Simulation summary

Mn on C's site in 3C-SiC (charge +1, 2 unpaired electrons, Mn relaxed off the site, like an interstitial beside a vacancy, no free-carrier scattering, 1e20 defects/cm³) was studied in PBEsol (partly with r2SCAN force constants) + T-matrix and Boltzmann transport (remark: the same calculation in r2SCAN missed its lab check on dopants that give free carriers; the defect's scattering is probably a little low; leaves out scattering by the defect's spin or reorientation; may not be converged in the phonon mesh; from a small supercell, whose images affect the defect strongly), where its reduction of the lattice thermal conductivity at 300 K equals 66 % and its added thermal resistivity at 300 K equals 4.0 m K/kW. Within HSE06 (partly with r2SCAN force constants) + T-matrix and Boltzmann transport, Sb on Ga's site in ZnInGaO4 [R3m] (ordered model, charge +2, no free-carrier scattering, 1e20 defects/cm³, averaged over directions) (remark: the same calculation in r2SCAN missed its lab check on dopants that give free carriers; the defect's scattering is probably a little low; the real, disordered material conducts heat much less well; probably a little high, from the phonon mesh) is found to have a reduction of the lattice thermal conductivity at 300 K of 12 % and an added thermal resistivity at 300 K of 5.1 m K/kW. The H_O defect in alpha-beryllium monoxide (defects of charge +1 at 1×10²⁰ cm⁻³, no scattering by free electrons or holes, mean over crystal directions) was studied in r2SCAN + T-matrix and Boltzmann transport (remark: this method missed its lab check on dopants that give free carriers; the defect's scattering is probably a little low), where its reduction of the lattice thermal conductivity at 300 K equals 46 % and its added thermal resistivity at 300 K equals 2.4 m K/kW. The Cu_Ga defect in wurtzite gallium mononitride (defect charge -1, spin moment 1 μB, n_def = 1×10²⁰ cm⁻³, scattering by free carriers excluded, direction-averaged) was studied in HSE06 (partly with r2SCAN force constants) + T-matrix and Boltzmann transport (remark: the same calculation in r2SCAN missed its lab check on dopants that give free carriers; the defect's scattering is probably a little low; leaves out scattering by the defect's spin or reorientation), where its reduction of the lattice thermal conductivity at 300 K equals 67 % and its added thermal resistivity at 300 K equals 8.7 m K/kW. Within HSE06 (partly with r2SCAN force constants) + T-matrix and Boltzmann transport, the Fe_i defect in carbon [Fd-3m] (q = -1, 1 unpaired spin, defect density 1e20 cm⁻³, without phonon-carrier scattering) (remark: the same calculation in r2SCAN missed its lab check on dopants that give free carriers; leaves out scattering by the defect's spin or reorientation; rough, as its spin state depends on the k-points) is found to have a reduction of the lattice thermal conductivity at 300 K of 88 % and an added thermal resistivity at 300 K of 2.9 m K/kW. Within r2SCAN + T-matrix and Boltzmann transport, the Cl_P defect in zinc-blende gallium monophosphide (charge +2, defect conc. 1E20 cm-3, w/o free-carrier scattering) (remark: this method missed its lab check on dopants that give free carriers; the defect's scattering is probably a little low) is found to have a reduction of the lattice thermal conductivity at 300 K of 65 % and an added thermal resistivity at 300 K of 18 m K/kW. The C_O defect in monoclinic gallium sesquioxide (threefold-coordinated O site (two tetrahedral Ga neighbors), +4 charge state, C relaxed off-site, resembling an interstitial-vacancy pair, free-carrier scattering neglected, defect concentration 1×10²⁰ cm⁻³, directionally averaged) was studied in HSE06 (partly with r2SCAN force constants) + T-matrix and Boltzmann transport (remark: the same calculation in r2SCAN missed its lab check on dopants that give free carriers; the defect's scattering is probably a little low; probably a little high, from the phonon mesh; rough, as an atom is too loosely held to be harmonic), where its reduction of the lattice thermal conductivity at 300 K equals 52 % and its added thermal resistivity at 300 K equals 67 m K/kW. Within r2SCAN + T-matrix and Boltzmann transport, Ir on Al's site in α-Al2O3 [R-3c] (neutral, 1e20 defects/cm³, averaged over directions) (remark: this method missed its lab check) is found to have a reduction of the lattice thermal conductivity at 300 K of 35 % and an added thermal resistivity at 300 K of 14 m K/kW. Within PBEsol (partly with r2SCAN force constants) + T-matrix and Boltzmann transport, the Sr_Al defect in wurtzite aluminium nitride (defects of charge -1 at 1×10²⁰ cm⁻³, no scattering by free electrons or holes, mean over crystal directions) (remark: the same calculation in r2SCAN missed its lab check on dopants that give free carriers; the defect's scattering is probably a little low) is found to have a reduction of the lattice thermal conductivity at 300 K of 66 % and an added thermal resistivity at 300 K of 6.2 m K/kW. The Co_B defect in boron nitride [F-43m] (charge state -1, 3 unpaired electrons, free-carrier scattering neglected, defect concentration 1 × 10²⁰ cm⁻³) was studied in r2SCAN + T-matrix and Boltzmann transport (remark: this method missed its lab check on dopants that give free carriers; the defect's scattering is probably a little low; leaves out scattering by the defect's spin or reorientation), where its reduction of the lattice thermal conductivity at 300 K equals 57 % and its added thermal resistivity at 300 K equals 1.6 m K/kW. Within HSE06 (partly with r2SCAN force constants) + T-matrix and Boltzmann transport, the Ni_i defect in B3 aluminium arsenide (neutral defects at 1e20 cm⁻³) (remark: the same calculation in r2SCAN missed its lab check; rough, as an atom is too loosely held to be harmonic) is found to have a reduction of the lattice thermal conductivity at 300 K of 63 % and an added thermal resistivity at 300 K of 17 m K/kW. Within PBEsol (partly with r2SCAN force constants) + T-matrix and Boltzmann transport, the N_i defect in zinc-blende boron monophosphide (charge +1, defect conc. 1E20 cm-3, w/o free-carrier scattering) (remark: the same calculation in r2SCAN missed its lab check on dopants that give free carriers; from a small supercell, whose images affect the defect strongly) is found to have a reduction of the lattice thermal conductivity at 300 K of 65 % and an added thermal resistivity at 300 K of 3.7 m K/kW. Al on Ge's site in diamond-cubic Ge [Fd-3m] (charge -1, no free-carrier scattering, 1e20 defects/cm³) was studied in HSE06 (partly with r2SCAN force constants) + T-matrix and Boltzmann transport (remark: the same calculation in r2SCAN missed its lab check on dopants that give free carriers), where its reduction of the lattice thermal conductivity at 300 K equals 16 % and its added thermal resistivity at 300 K equals 2.8 m K/kW. Ga on Si's site in beta-Si3N4 [P63/m] (charge -1, no free-carrier scattering, 1e20 defects/cm³, averaged over directions) was studied in PBEsol (partly with r2SCAN force constants) + T-matrix and Boltzmann transport (remark: the same calculation in r2SCAN missed its lab check on dopants that give free carriers; the defect's scattering is probably a little low; this method makes the pure crystal's conductivity far too high; a defect's relative effect may be much too large), where its reduction of the lattice thermal conductivity at 300 K equals 52 %. The Ca_Si defect in zinc-blende GeSi (ordered structure, neutral charge state, off-center Ca, defect concentration 1×10²⁰ cm⁻³) was studied in r2SCAN + T-matrix and Boltzmann transport (remark: this method missed its lab check; rough, as its electronic state depends on the k-points; the real, disordered material conducts heat much less well; rough, as an atom is too loosely held to be harmonic; sensitive to a small gap between the defect's levels), where its reduction of the lattice thermal conductivity at 300 K equals 78 % and its added thermal resistivity at 300 K equals 28 m K/kW. Within r2SCAN + T-matrix and Boltzmann transport, the Cl_As defect in zinc-blende gallium monoarsenide [F-43m] (1×10²⁰ cm⁻³ neutral defects, Cl displaced from the lattice site after relaxation) (remark: this method missed its lab check; rough, as an atom is too loosely held to be harmonic) is found to have a reduction of the lattice thermal conductivity at 300 K of 69 % and an added thermal resistivity at 300 K of 52 m K/kW. The Gd_Si defect in c-elemental silicon (1E20 defects/cm3 of charge +1, Gd relaxes away from the ideal site, phonon scattering by carriers not included) was studied in r2SCAN + T-matrix and Boltzmann transport (remark: this method missed its lab check on dopants that give free carriers), where its reduction of the lattice thermal conductivity at 300 K equals 73 % and its added thermal resistivity at 300 K equals 16 m K/kW. The indium monovacancy (V_In) in zinc-blende indium monoarsenide [F-43m] (charge -3, defect conc. 1E20 cm-3, w/o free-carrier scattering) was studied in PBEsol (partly with r2SCAN force constants) + T-matrix and Boltzmann transport (remark: the same calculation in r2SCAN missed its lab check on dopants that give free carriers; the defect's scattering is probably a little low; from a small supercell, whose images affect the defect strongly; the host's gap nearly or wholly closes in this functional; a lower structure may have been missed; this charge state may not be the stable one), where its reduction of the lattice thermal conductivity at 300 K equals 65 % and its added thermal resistivity at 300 K equals 91 m K/kW. The H_O defect in m-hafnium(IV) oxide (H displaced from the 3-coordinated O site on relaxation, 1×10²⁰ defects per cm³ of charge -1, orientation average, excluding phonon scattering by free carriers) was studied in HSE06 (partly with r2SCAN force constants) + T-matrix and Boltzmann transport (remark: the same calculation in r2SCAN missed its lab check on dopants that give free carriers; the defect's scattering is probably a little low; the change in the bonds probably reaches beyond the atoms calculated; the host's anharmonic force constants fit less well than usual; rough, as an atom is too loosely held to be harmonic), where its reduction of the lattice thermal conductivity at 300 K equals 25 % and its added thermal resistivity at 300 K equals 26 m K/kW. Within r2SCAN + T-matrix and Boltzmann transport, the O_Sb defect in B3 aluminium antimonide (1E20 defects/cm3 of charge -1, O relaxes away from the ideal site, phonon scattering by carriers not included) (remark: this method missed its lab check on dopants that give free carriers; the defect's scattering is probably a little low) is found to have a reduction of the lattice thermal conductivity at 300 K of 82 % and an added thermal resistivity at 300 K of 74 m K/kW. Within PBEsol (partly with r2SCAN force constants) + T-matrix and Boltzmann transport, interstitial As in bixbyite In2O3 [Ia-3] (charge +3, no free-carrier scattering, 1e20 defects/cm³) (remark: the same calculation in r2SCAN missed its lab check on dopants that give free carriers; the defect's scattering is probably a little low; rough, as an atom is too loosely held to be harmonic) is found to have a reduction of the lattice thermal conductivity at 300 K of 61 % and an added thermal resistivity at 300 K of 120 m K/kW.